DFT results

[HSE06 on r²SCAN geometries] a-InGaZnO4 (low density, 4.75 g/cc), In atom (bonded to 5 O; to 6 O without the defect; 2.54 Å from the defect) at an O vacancy holding one H (charge +1; as H on metal; the missing O was bonded to 2 In, 1 Ga and 1 Zn; nearest metals Ga at 2.0 Å, In at 2.0 Å, In at 2.5 Å, Zn at 2.8 Å and Zn at 3.5 Å) (remark: such values missed their lab check, which had only other elements; a learned potential made the glass): ¹¹⁵In nuclear quadrupole coupling constant (C_Q) = 301 MHz
[TASK on r²SCAN geometries] La-doped InGaZnO4 (R3m, 25% of Zn sites substituted, 3.1×10²¹ cm⁻³), crystal with Ga and Zn in separate layers, periodic array of neutral dopants, at the undoped r2SCAN lattice, no spin-orbit coupling (remark: not checked against measurements): impurity scattering potential for electrons (rms matrix element times cell volume) at q = 1.12 Å⁻¹ and 2.69 eV from the conduction band edge = 52 eV Å³
[LAK with a full core hole on r²SCAN geometries] In-Ga-Zn oxide (amorphous, 3:1:2 metal atomic ratio), O atom (neighbours Ga at 1.83 Å (which has 4 O), Ga at 2.02 Å (4 O), Zn at 2.12 Å (4 O), In at 2.14 Å (5 O); 1.69 Å from the defect) at an O vacancy (charge +2; the missing O was bonded to 1 In, 1 Ga and 2 Zn; nearest metals Ga at 1.9 Å, In at 2.4 Å, Zn at 2.4 Å, Zn at 2.9 Å and Zn at 3.0 Å), 1 eV broadening, energy scale calibrated to ZnO's measured peak (remark: such values missed their lab check; a learned potential made the glass; includes a lasting rearrangement of the glass): O K-edge onset energy (σ = 0.25 Mb) = 532.56 eV, O K-edge XAS intensity-weighted average energy (IWAE, 528–548 eV) = 538.91 eV, position of the 1st of 4 absorption peaks at the O K edge = 534.2 eV, O K-edge NEXAFS peak energy (2nd peak out of 4) = 535.4 eV, oxygen K-edge NEXAFS peak position (3rd peak out of 4) = 540.8 eV, 4th peak energy in O K-XANES (of 4 peaks) = 547.2 eV
[rev-vdW-DF2 with spin-orbit coupling] 5-layer stack of MoS2 in AbA BcB CaC AbA BaB stacking, sites lettered from the bottom, anions in capitals (remark: not checked against measurements): CBM at 0.56 of Γ→K vs. vacuum (top surface) = -4.691 eV, CBM weight on layer 1 from the bottom = 30 %, CBM weight on layer 2 from the bottom = 39 %, CBM weight on layer 3 from the bottom = 22 %, CBM weight on layer 4 from the bottom = 7 %, CBM weight on layer 5 from the bottom = 2 %
[HSE06] Si dangling bond (backed by two Si and one Ge) with added H near the interface of HfO2/SiO2 on Si0.5Ge0.5(001) strained to Si, 0.6 Å into the Si0.5Ge0.5 from interface 4, the lower (001) face of Si0.5Ge0.5 against SiO2 (remark: one site in one model): net spin magnetic moment in charge state 0 = 0.00 μ_B
[ωB97M-V//r²SCAN+rVV10] β-Si3N4(0001) surface bearing 6.0 NH2 and 6.0 NH per nm², with adsorbed Cl2, coverage 0.67 per nm², intact (remark: not checked against measurements): adsorption energy, negative when adsorption is favourable = -0.28 eV
[r²SCAN+rVV10] one Ga atom on free-standing monolayer 1T-TiS2 with one S vacancy in the upper face, where it lands from above, in a periodic sheet of 47 atoms: work function on the side with the atom = 5.31 eV
[HSE06 on r²SCAN geometries] In-Ga-Zn oxide (amorphous, 1:3:2 metal atomic ratio), Ga atom (neighbours O at 1.81, 1.82 and 1.84 Å; H at 1.72 Å; nearest metal Zn at 2.94 Å; 1.72 Å from the defect) at an O vacancy holding one H (charge +1; as H on metal; the missing O was bonded to 1 In and 2 Ga; nearest metals Ga at 1.9 Å, Ga at 1.9 Å, In at 2.7 Å, Zn at 3.4 Å and In at 3.5 Å) (remark: such values missed their lab check; a learned potential made the glass): ⁷¹Ga quadrupolar coupling constant C_Q = 27.9 MHz, electric field gradient asymmetry parameter = 0.68
[ωB97X-D3(BJ)] gaseous ZnCl(OSiH3)⁺, doublet, cation of: chloro(siloxo)zinc: zinc–chlorine distance = 2.046 Å, zinc–oxygen distance = 1.848 Å, Cl–Zn–O valence angle = 180 °
[B2GP-PLYP-D3(BJ)//ωB97X-D3(BJ)] gas-phase ion-pair formation e⁻ + InCl2(OMe) → InCl2⁻ + OCH3⁺ (rearranged) + e⁻ (remark: not checked against measurements): reaction threshold energy from thermochemistry at 0 K = 6.71 eV
[LAK + Landauer transport] S substituting for Ti at the (131) twin boundary in C54 TiSi2, 1.37 solute atoms per nm², with a the shortest axis and c the longest (remark: the same calculation in r2SCAN missed its lab check on pure metals' clean boundaries; may not be converged): RA_doped − RA_clean = -0.060 fΩ m², AR = 1.85 fΩ m², electron reflection coefficient R (mean) = 53.8 %, conductance per area from the Landauer formula = 0.2904 ×10¹⁵ S/m²
[RPBE] N at the coincidence boundary between Mo (110) and Ru (0001), one solute atom per 1.05 nm², matched at 15:16 surface cells, rotated by 24.7°, Ru strained by 3% and 0.9% (remark: the same calculation in r2SCAN missed its lab check; an idealized interface, with no sites tried inside the Ru): change in ideal work of separation per segregant atom, Rice-Wang thermodynamic model, segregant on the Ru fracture surface (negative if embrittling) = -1.22 eV
[HSE06 on r²SCAN geometries] In-Ga-Zn oxide (amorphous, 5:1:3 metal atomic ratio), O atom (bonded to 4 In; 2.63 Å from the defect) at interstitial H (charge -1; as H on metal; nearest metals In at 1.8 Å, In at 2.3 Å, In at 2.4 Å, Zn at 2.7 Å and In at 3.4 Å) (remark: such values missed their lab check; a learned potential made the glass; usually not the lowest form at this charge; includes a lasting rearrangement of the glass): C_Q(¹⁷O) = -1.47 MHz
[ωB97M-V//r²SCAN+rVV10] amorphous form of HfF4, ligand transfer F* + BCl3 → Cl* + BFCl2, which hands Cl to a top Hf atom (originally bonded to 6 F), 1.39 nm² cell (remark: not checked against measurements; one site of one small amorphous model): binding energy of the reactant on the surface before reaction (negative if bound) = -0.65 eV, energy of the separated products relative to the separated reactants = -0.44 eV, final-state energy before desorption, relative to the separated reactants = -0.75 eV, reaction energy of the product desorption step = 0.32 eV
[optB88-vdW//rev-vdW-DF2] reaction Al(dmap)* → Al* + dmap* on Al/Ni-terminated NiAl(110), dmap: 1-dimethylamino-2-propoxide (remark: this method puts whole depositions too far uphill): reaction energy for separately adsorbed reactants and products = 1.16 eV
[ωB97X-D3(BJ)] gaseous MnCl3, name: manganese trichloride: shortest Mn–Cl bond length (central atom to ligand) = 2.114 Å, maximum Mn–Cl distance (central atom to ligand) = 2.132 Å, θ_min(Cl–Mn–Cl) = 108 °, θ_max(Cl–Mn–Cl) = 145 °
[transition-state theory on optB88-vdW//r²SCAN+rVV10] amorphous Al2O3 with 7.2 OH per nm², AsH3 adsorbed, 1.11 nm² cell (remark: not checked against measurements; one patch of a glass that a learned potential made; the slab has a lower form): activation energy of non-dissociative desorption at 250 °C (Arrhenius) = 0.30 eV, lg(k_des/s⁻¹), molecular desorption, T = 150 °C = 11.3, lg(k_des/s⁻¹), molecular desorption, T = 250 °C = 12.1, lg(k_des/s⁻¹), molecular desorption, T = 350 °C = 12.5, lg(k_des/s⁻¹), molecular desorption, T = 450 °C = 12.8
[r²SCAN] hydrogen interstitial (H_i) in a-In-Sn-Zn-O with In:Sn:Zn = 3:1:2, charge +1, as a hydroxyl whose O is bonded to Zn at 2.02 Å, Zn at 2.18 Å, In at 2.24 Å, with the next O 2.13 Å from H (remark: a learned potential made the glass; this method's wavenumbers just missed their lab check): harmonic O-H stretching frequency = 3656 1/cm, oxygen–hydrogen bond length = 0.971 Å, QTAIM charge of H = 0.59 e
[rev-vdW-DF2] substrate-free 1L 2H-WSe2 with one C adatom (remark: the same atoms are lower as another defect; such values missed their lab check): ε(-/0) − E_v = 1.54 eV, E_c − ε(-/0) = 0.06 eV, (0/-1) charge transition level relative to the vacuum level = -3.78 eV
[r²SCAN ΔSCF on r²SCAN+rVV10 geometries] Si(100)-(2×1):H with H–Si–Si–H dimers, C atom (in C4F5; bonded to 2 C and F) of reacted hexafluorobutadiene (split into C4F5 (on Si) and F (on Si)), coverage 0.85 per nm² (remark: its lab check passed, but had no case like this; other products may be lower): BE(C 1s) relative to E_vac of the surface prior to adsorption (single-line experimental calibration) = 292.08 eV
[HSE06 on r²SCAN+rVV10 geometries] perovskite-phase BaZrO3 with Ca occupying 2 of the Ba sites in 8 formula units, one quasi-random cell, stress-free, space group Pmm2 (remark: not checked against measurements): theoretical band gap E_g = 5.0 eV
[HSE06-D3(BJ) on r²SCAN+rVV10 geometries] one molecule of CH4 on a freestanding graphene monolayer missing two fused six-membered rings (10 atoms), with one hydrogen atom on each of the 8 pore-edge atoms (remark: r2SCAN+rVV10 missed its lab check on the few such cases measured; partly strain, at r2SCAN+rVV10's lattice constant): ΔE (free gas → permeation TS) = 0.55 eV, energy difference between the permeation transition state and the physisorbed state = 0.70 eV
[r²SCAN+rVV10] unsupported (10-10) nanosheet of 6 cation layers taken from the wurtzite polymorph of ZnO (P6_3mc), 2×1 cell, with 3 HF taken up on each face per 34 Å² cell (remark: not checked against measurements): E_surf (mean of both faces, relative to the crystal and free HF at 0 K) = -0.8 J/m², excess energy over bulk wurtzite (space group P63mc) and isolated HF at 0 K = -131.9 meV per cation, energy of adsorption on the initially bare film, per HF (negative when energetically favoured) = -1.431 eV
[PBEsol] TiO2 in the rutile structure, (101) film strained 25% of the way to the lattice of WO2, space group P1 (remark: not checked against measurements; its symmetry isn't settled): E(strained) − E(stress-free) = 8.6 meV per formula unit, mean biaxial stress (negative if compressive) = 3.6 GPa, in-plane misfit strain from the basal lattice constant (tensile positive) = 1.62 %, in-plane epitaxial strain applied through c (positive for tension) = -1.45 %
[PBEsol] Al3Ru2 [I4/mmm], disorder due to antisite defects, long-range order parameter 0.90, where 1 is ordered and 0 random (remark: run without spin, though such a defect may be magnetic): density of states at the Fermi level = 0.38 states/(eV atom), energy per atom relative to the perfect crystal = 0.083 eV per atom
[TASK on r²SCAN geometries] hexagonal ZnO (P63mc) with Sb substituting for 2.78% of the Zn atoms (1.2×10²¹ cm⁻³), periodic array of neutral dopants, at the undoped r2SCAN lattice, site symmetry 3m, no spin-orbit coupling (remark: the same calculation in HSE06 missed its lab check; another form is close in energy, and other methods may prefer it): optical effective mass for E ∥ c (pure host, rigid bands, equal electron count) = 0.447 m_0, optical mass tensor component normal to c for undoped host bands rigidly filled to the same electron density = 0.467 m_0
[scalar-relativistic r²SCAN] isolated I⁰–Au⁰ atom pair, lowest electronic state found, spin-unrestricted: ⟨S^2⟩ at 0.9 Å separation = 0.90, ⟨S^2⟩ at 1 Å separation = 0.00, ⟨S^2⟩ at 1.1 Å separation = 0.00, ⟨S^2⟩ at 1.2 Å separation = 0.00, ⟨S^2⟩ at 1.3 Å separation = 0.00, ⟨S^2⟩ at 1.4 Å separation = 0.00
[HISS] V_O near the SiO2/GaN interface on the polar faces of GaN, 1.8 Å into the amorphous SiO2 from interface 2, the N face, (000-1), of GaN against SiO2, at a site bonded to 1 Ga + 1 Si (remark: one site in one model; the defect moves or rebonds away from this site; not converged with the cell's size; the same calculation in HSE06 missed its lab check): U_eff (q = +1) = -1.44 eV
[HSE06] polar orthorhombic (Pca21) Hf0.5Zr0.5O2 with Y on 12.5% of the cation sites, Ce on 6.25% of the cation sites and compensating vacancies on 3.12% of the O sites, stress-free, one quasi-random Hf13Zr13Y4Ce2O62 cell, single domain, axis 1 the long one and 3 along the polarization as counted from fluorite (remark: not checked against measurements; the polar phase is strongly distorted; a more distorted form of the stress-free polar phase is lower): elastic stiffness C11 = 329 GPa, elastic stiffness C22 = 405 GPa, elastic stiffness C33 = 401 GPa, elastic stiffness C23 = 135 GPa, elastic stiffness C13 = 105 GPa, elastic stiffness C12 = 122 GPa
[rev-vdW-DF2] bond scission of adsorbed CH3CHCHC that gives CH3CCHC* and H* on ruthenium (10-11) (remark: not checked against measurements): reaction energy for separately adsorbed reactants and products = -0.37 eV
[ωB97M-V//ωB97X-D3(BJ)] the gas-phase dissociative electron attachment e⁻ + StBu → (CH3)2CS⁻ + CH3, parent molecule: tert-butanethiyl radical (remark: not checked against measurements): reaction threshold energy from thermochemistry at 0 K = 1.12 eV
[transition-state theory on HSE06-D3(BJ)//r²SCAN+rVV10] clean Si(001)-2×1, with one Sn atom just under the site, reaction GeH4(g) → GeH3* + H* (dissociative adsorption) at the two atoms of one dimer (bare Si and bare Si), 2.36 nm² cell (remark: r2SCAN+rVV10 missed its lab check on barriers): log10 of the rate constant in s⁻¹ from the adsorbed state at 800 °C = 10.9, log10 of the rate constant in s⁻¹ from the adsorbed state at 1000 °C = 11.1